Calculated properties

Crystal	Space group	System	Method	Enthalpy of formation [eV per atom]	expt.
Li₂MgB₄	R-3m, #166	-	r²SCAN	-0.18	-
PtBP	Cmc2₁, #36	without spin polarization	HSE06	0.00	-
AcMg₂In	Fm-3m, #225	-	PBEsol	-0.15	-
KNaMgGeO4	Pca21	-	r²SCAN+rVV10	-2.24	-
MnAg4	I4/m	-	r²SCAN	0.02	-
Hf4ReOsRh2	P4/mmm	-	r²SCAN	-0.80	-
Li₂TiO₂	P6₃/mmc, #194	-	r²SCAN	-2.24	-
ZnMnSe2	I-42d	-	HSE06	-0.96	-
CsScP₂Se₆	P2₁3, #198	-	r²SCAN+rVV10	-0.81	-
CsNi₂Ge₂	I4/mmm, #139	-	r²SCAN	-0.16	-
CuInP₂Se₆	P-31c, #163	-	HSE06+D3	-0.30	-
CuPt-ordered Ga₂AsP	R3m, #160	-	r²SCAN+rVV10	-0.47	-
AgTiO(AsO₄)	Pna2₁, #33	-	r²SCAN+rVV10	-1.90	-
BiCuSe₂	Pnma, #62	-	HSE06+D3	-0.31	BiCuSe2 (phase not stated): formation enthalpy -105.9 kJ/mol (298 K, EMF)
CsCdP	Cmce, #64	-	r²SCAN+rVV10	-0.44	-
Hg₂ZnS₃	Imm2, #44	-	r²SCAN+rVV10	-0.45	-
Zn3N2	R-3c	-	HSE06	0.13	Zn3N2 (cubic D5_3 type, Ia-3): formation enthalpy -22.2 kJ/mol, or -0.046 eV/atom (298 K)
LiGeBS₄	I-4, #82	-	r²SCAN	-0.70	-
GaN₃	P-43m, #215	-	HSE06	0.60	-
Fe₅Ni₄Al	P4/m, #83	-	r²SCAN	-0.14	-
CoNi3Si8	Pm-3m	-	r²SCAN	-0.41	-
ScCrTe₃	P6₃22, #182	-	HSE06	-0.89	-
Cs₂Zn₃Te₄	Ibam, #72	-	r²SCAN	-0.87	-
VO₂	I4/m, #87	-	r²SCAN+U	-2.45	V2O4 (P21/c): formation enthalpy -344 kcal/mol (298 K)